Simulation summary

Formula; Symmetry; Method; Remark; Result
Sc2SbTe; R-3m; GGA-PBEsol; -; "C13 53.33 GPa; C33 100.4 GPa; C44 57.52 GPa; VRH Poisson's ratio 0.266; speed of sound (longitudinal, polycrystalline) 4.593 km/s; transverse elastic wave velocity in the polycrystal 2.592 km/s"
MgHgZn4Te6; P3m1, no. 156; GGA-PBEsol; -; "C13 27.42 GPa; C33 88.85 GPa; C44 14.71 GPa; VRH Poisson's ratio 0.321"
Fe5Pt4Pd; P4/mmm, no. 123; r²SCAN; -; "C13 165.0 GPa; C33 298.4 GPa; C44 100.4 GPa; maximum atom-resolved spin moment 3.288 Bohr magnetons; VRH Poisson's ratio 0.324; speed of sound (longitudinal, polycrystalline) 4.762 km/s"
SnSi6C7; R3, no. 146; GFN1-xTB (tight binding); -; "C13 88.27 GPa; C33 414.1 GPa; C44 110.3 GPa; VRH Poisson's ratio 0.237; calculated Vickers hardness (empirical relation) 18.90 GPa"
NiCu2Si; I-4m2, no. 119; GGA-PBEsol; -; "C13 180.1 GPa; C33 230.5 GPa; C44 87.74 GPa; VRH Poisson's ratio 0.366; speed of sound (longitudinal, polycrystalline) 5.794 km/s; transverse elastic wave velocity in the polycrystal 2.659 km/s"
In4GaP4As; I-4m2, no. 119; GGA-PBEsol; -; "C13 52.44 GPa; C33 97.60 GPa; C44 43.55 GPa; VRH Poisson's ratio 0.286; calculated Vickers hardness (empirical relation) 5.060 GPa; speed of sound (longitudinal, polycrystalline) 4.789 km/s"
Ag2ZnIn; I4/mmm, no. 139; GGA-PBEsol; -; "C13 84.13 GPa; C33 110.3 GPa; C44 24.24 GPa; VRH Poisson's ratio 0.407; speed of sound (longitudinal, polycrystalline) 3.530 km/s; transverse elastic wave velocity in the polycrystal 1.400 km/s"
Mg2Cd3SSe4; R3m, no. 160; GGA-PBEsol; -; "C13 35.90 GPa; C33 81.32 GPa; C44 13.36 GPa; VRH Poisson's ratio 0.362; speed of sound (longitudinal, polycrystalline) 3.969 km/s; transverse elastic wave velocity in the polycrystal 1.845 km/s"
CaSnN2; R-3m, no. 166; GGA-PBEsol; -; "C13 72.48 GPa; C33 290.7 GPa; C44 89.40 GPa; VRH Poisson's ratio 0.236; speed of sound (longitudinal, polycrystalline) 6.891 km/s; transverse elastic wave velocity in the polycrystal 4.050 km/s"
Mg2HgZnS4; P3m1, no. 156; GGA-PBEsol; -; "C13 44.56 GPa; C33 104.0 GPa; C44 16.57 GPa; VRH Poisson's ratio 0.358; speed of sound (longitudinal, polycrystalline) 4.619 km/s; transverse elastic wave velocity in the polycrystal 2.172 km/s"
Cs2KI3; P-3m1, no. 164; GGA-PBEsol; -; "C13 9.03 GPa; C33 14.57 GPa; C44 8.68 GPa; VRH Poisson's ratio 0.301; speed of sound (longitudinal, polycrystalline) 2.146 km/s; transverse elastic wave velocity in the polycrystal 1.145 km/s"
Cd4HgTe5; I-4m2, no. 119; GGA-PBEsol; -; "C13 35.75 GPa; C33 52.38 GPa; C44 19.89 GPa; VRH Poisson's ratio 0.347; speed of sound (longitudinal, polycrystalline) 3.107 km/s; transverse elastic wave velocity in the polycrystal 1.505 km/s"
Rh4Co; R-3m, no. 166; GGA-PBEsol; -; "C13 142.1 GPa; C33 531.7 GPa; C44 140.2 GPa; maximum atom-resolved spin moment 1.721 Bohr magnetons; VRH Poisson's ratio 0.257; speed of sound (longitudinal, polycrystalline) 6.400 km/s"
La2AsBi; R-3m, no. 166; GGA-PBEsol; -; "C13 47.78 GPa; C33 90.23 GPa; C44 51.25 GPa; VRH Poisson's ratio 0.270; speed of sound (longitudinal, polycrystalline) 3.787 km/s; transverse elastic wave velocity in the polycrystal 2.127 km/s"
MgFe2; P63/mmc; GGA-PBEsol; -; "C13 -15.51 GPa; C33 126.6 GPa; C44 64.89 GPa; maximum atom-resolved spin moment 1.760 Bohr magnetons; VRH Poisson's ratio 0.010; speed of sound (longitudinal, polycrystalline) 5.088 km/s"
Al2AsSb; I-42d; optB86b-vdW; -; "C13 44.88 GPa; C33 89.57 GPa; C44 43.28 GPa; VRH Poisson's ratio 0.265; calculated Vickers hardness (empirical relation) 5.037 GPa"
Zn3Se2Te; I-4m2, no. 119; GGA-PBEsol; -; "C13 47.88 GPa; C33 80.61 GPa; C44 35.99 GPa; VRH Poisson's ratio 0.304; speed of sound (longitudinal, polycrystalline) 4.150 km/s; transverse elastic wave velocity in the polycrystal 2.204 km/s"
Sc2PdAg; P4/mmm, no. 123; GGA-PBEsol; -; "C13 92.65 GPa; C33 128.4 GPa; C44 44.01 GPa; VRH Poisson's ratio 0.362; speed of sound (longitudinal, polycrystalline) 4.646 km/s; transverse elastic wave velocity in the polycrystal 2.162 km/s"
CoPd3Ni4; I4/mmm; GGA-PBEsol; -; "C13 178.9 GPa; C33 283.3 GPa; C44 125.5 GPa; maximum atom-resolved spin moment 1.957 Bohr magnetons; VRH Poisson's ratio 0.314; speed of sound (longitudinal, polycrystalline) 5.656 km/s"
Y2Ni2Se; R-3m, no. 166; GGA-PBEsol; -; "C13 62.61 GPa; C33 137.8 GPa; C44 38.00 GPa; maximum atom-resolved spin moment 0.148 Bohr magnetons; VRH Poisson's ratio 0.328; speed of sound (longitudinal, polycrystalline) 4.753 km/s"
Mn5Fe2Ni3; P4/mmm; GGA-PBEsol; -; "C13 158.0 GPa; C33 235.3 GPa; C44 134.3 GPa; maximum atom-resolved spin moment 3.382 Bohr magnetons; VRH Poisson's ratio 0.318"
Mg2Al2Se3Te2; P-3m1, no. 164; PBEsol+D3(BJ); -; "C13 20.28 GPa; C33 76.85 GPa; C44 17.27 GPa; VRH Poisson's ratio 0.274"
K3MoO3F3; R3, no. 146; GGA-PBEsol; -; "C13 23.96 GPa; C33 37.81 GPa; C44 18.41 GPa; VRH Poisson's ratio 0.302"
Pb5S3Te2; R-3m, no. 166; GGA-PBEsol; -; "C13 41.27 GPa; C33 74.15 GPa; C44 47.99 GPa; VRH Poisson's ratio 0.263; speed of sound (longitudinal, polycrystalline) 3.393 km/s; transverse elastic wave velocity in the polycrystal 1.924 km/s"
La2CoAlO6; R-3, no. 148; GGA-PBEsol; -; "C13 127.7 GPa; C33 365.9 GPa; C44 91.79 GPa; VRH Poisson's ratio 0.363; speed of sound (longitudinal, polycrystalline) 6.254 km/s; transverse elastic wave velocity in the polycrystal 2.902 km/s"
TlTaF6; R-3m, no. 166; GGA-PBEsol; -; "C13 9.29 GPa; C33 25.29 GPa; C44 4.53 GPa; VRH Poisson's ratio 0.332; speed of sound (longitudinal, polycrystalline) 2.100 km/s; transverse elastic wave velocity in the polycrystal 1.052 km/s"
MnCo4; I4/m, no. 87; GGA-PBEsol; doubtful; "C13 146.6 GPa; C33 315.3 GPa; C44 201.5 GPa; maximum atom-resolved spin moment 1.820 Bohr magnetons; VRH Poisson's ratio 0.219; speed of sound (longitudinal, polycrystalline) 6.438 km/s"
MnPt3Sb8; R-3; GGA-PBEsol; not the ground state; "C13 74.55 GPa; C33 155.2 GPa; C44 57.93 GPa; maximum atom-resolved spin moment 2.801 Bohr magnetons; VRH Poisson's ratio 0.291; speed of sound (longitudinal, polycrystalline) 4.077 km/s"
TaMn5Al4; P4/mmm, no. 123; GGA-PBEsol; -; "C13 131.8 GPa; C33 245.3 GPa; C44 99.65 GPa; maximum atom-resolved spin moment 2.055 Bohr magnetons; VRH Poisson's ratio 0.314; speed of sound (longitudinal, polycrystalline) 6.124 km/s"
AlSnS2; R-3m; GGA-PBEsol; -; "C13 19.46 GPa; C33 227.6 GPa; C44 8.64 GPa; VRH Poisson's ratio 0.329"
MgCd4S5; I-4, no. 82; GGA-PBEsol; -; "C13 54.57 GPa; C33 73.89 GPa; C44 26.19 GPa; VRH Poisson's ratio 0.369"
Y3Co2Ni; P4/mmm; GGA-PBEsol; -; "C13 67.41 GPa; C33 164.5 GPa; C44 36.78 GPa; maximum atom-resolved spin moment 0.640 Bohr magnetons; VRH Poisson's ratio 0.303; speed of sound (longitudinal, polycrystalline) 4.689 km/s"